Computed values

Within GGA-PBEsol, InGaSb2 (space group P3m1) is found to have a lowest zone-centre optic mode frequency (negative when imaginary) of 30.52 1/cm.
Within GLLB-SC, HfCl4 (space group P2/c) (remark: doubtful) is found to have a direction-averaged hole mass mh (harmonic mean) of 1.884 m_e.
Within HSE06@PBE, SnSiGe₂O₈ (space group No. 2) (+1% biaxial strain in the (001) plane) is found to have a calculated electronic band gap of 3.6 eV.
BaSrPI (space group No. 160) was studied in PET-OMAD-S (machine-learned potential), where its average volume per atom equals 36 Å³/atom.
Pb₃S₂Se (space group No. 139) was studied in HSE06@PBE, where its calculated minimum direct band gap equals 0.749 eV.
Within r²SCAN, MgCdZnO₃ (space group No. 4) is found to have a ΔEf of -1.9 eV atom⁻¹.
Pb₂ScNbO₆ (space group No. 38) (on the lattice of Pb2InNbO6) was studied in GGA-PBEsol, where its Voigt–Reuss–Hill shear modulus equals 33.37 GPa and its Hill-averaged Young's modulus equals 87.54 GPa.
GeSi₃C₃Sn (space group No. 156) was studied in r²SCAN, where its DOS within ~0.2 eV of EF equals 0.121 states/eV per atom.
Within GGA-PBEsol, NaMnO₂ (space group No. 2) (-2% biaxial strain in the (001) plane) is found to have a magnetic moment per atom of 0.0 μB/atom.
Within vdW-DF2, TaReS3Te (space group P3m1) (remark: doubtful: it includes the strain energy of another functional's geometry) is found to have a ΔEf of -0.4 eV atom⁻¹.
VO₂(R) was studied in GGA-PBEsol, where its spin polarisation of the electronic states near the Fermi level equals 82.74 %.
Within PET-MAD-S 1.6 (machine-learned potential), AuTlTe2 (space group I-4m2) (remark: without LO-TO splitting) is found to have a highest phonon wavenumber at q = 0 (without LO–TO splitting) of 130 1/cm.
Within SCAN, BiMoN₃ (space group No. 99) is found to have a calculated electronic band gap of 0.0 eV.
Within PET-OMat-S (machine-learned potential), CuGe2 (space group I4/mmm) is found to have an average volume per atom of 17 Å³/atom.
NbTiO₄ (space group No. 123) (+0.8% uniaxial strain along [001]) was studied in LDA, where its DOS within ~0.2 eV of EF equals 0.709 states/eV per atom, its spin polarisation of the electronic states near the Fermi level equals 67.68 % and its largest single-site spin moment (m_max) equals 0.440 μ_B.
Within LDA, SnO (space group No. 186) (remark: doubtful) is found to have an energy per atom referenced to the Cmc21 structure of 309.8 meV/atom.
Within GGA-PBEsol, Rb₂Ge₂Br₃I₃ (space group No. 8) is found to have a crystallographic density Dx of 4.205 g/cm3, a mean nearest-neighbor separation of 2.905 Å, a unit-cell parameter a of 8.109 Å, a lattice parameter b of 8.037 Å, a c-axis length of 11.35 Å and a β (conventional cell) of 91.28 °.
Within PBE0@PBE, a freestanding sheet of GaTe (on the lattice of GaSe) is found to have a calculated electronic band gap of 2.1 eV.
Within GW (G0W0 from PBEsol), K₂SbNbO₆ (space group No. 225) is found to have a calculated electronic band gap of 3.6 eV.
anatase TiO2 (space group I41/amd) (-0.75% uniaxial strain along [001]) was studied in r²SCAN, where its energy relative to the unstrained structure equals 0.503 meV/atom and its uniaxial normal stress (compression negative) equals -0.910 GPa.
Within GW (G0W0 from LDA), ScInN2 (space group P4/mmm) is found to have a calculated minimum direct band gap of 1.357 eV.
Within GGA-PBEsol, Li₁₆Ta₂As₈O (space group No. 148) is found to have an average electron effective mass of 0.50 m_e.
Within GGA-PBE, InGa2AlO6 (space group R3) is found to have a Voigt–Reuss–Hill shear modulus of 82.85 GPa, a Hill-averaged Young's modulus of 216.6 GPa, a C11 of 335.1 GPa, a C12 of 152.7 GPa and a C13 of 106.1 GPa.
Within GGA-PBEsol, NbCo₂Al (space group No. 123) (remark: without LO-TO splitting) is found to have a highest phonon wavenumber at q = 0 (without LO–TO splitting) of 350 1/cm.
Ta₂Co₁₂P₇ (space group No. 174) was studied in WC (remark: doubtful: it includes the strain energy of another functional's geometry), where its ΔEf equals -0.7 eV atom⁻¹.
Within GGA-PBE, La₂ScGaO₆ (space group No. 123) is found to have an average electron effective mass of 0.71 m_e.
B20 NiSi (space group P213) was studied in revTPSS, where its DOS within ~0.2 eV of EF equals 0.329 states/eV per atom.
Within GGA-PBEsol, Hf2SnO6 (space group P-3m1) is found to have a crystallographic density Dx of 9.773 g/cm3, a mean nearest-neighbor separation of 2.179 Å, a unit-cell parameter a of 3.541 Å, a c-axis length of 8.945 Å and an average Sn-site bond length (8 nearest neighbors) of 2.200 Å.
ordered In₀.₇₅Ga₀.₂₅Bi (space group No. 25) (-2.4% biaxial strain in the (100) plane) was studied in GGA-PBEsol, where its unit-cell parameter a equals 5.003 Å, its lattice parameter b equals 9.441 Å, its c-axis length equals 4.711 Å, its crystallographic density Dx equals 9.327 g/cm3, its mean nearest-neighbor separation equals 3.047 Å and its minimum distance from Bi to its nearest neighbors equals 3.007 Å.
Within MACE-MPA-0 (machine-learned potential), Pb₃Sn₂O₇ (space group No. 63) is found to have an average volume per atom of 15 Å³/atom.
Within GGA-PBE, IrNi₃Ge₄ (space group No. 11) is found to have a crystallographic density Dx of 9.511 g/cm3, a mean nearest-neighbor separation of 2.388 Å, a unit-cell parameter a of 5.999 Å, a lattice parameter b of 3.524 Å, a c-axis length of 10.88 Å and a β (conventional cell) of 90.01 °.
Within GGA-PBEsol, CaAg₂GeO₄ (space group No. 121) (remark: doubtful) is found to have a direction-averaged hole mass mh (harmonic mean) of 2.987 m_e.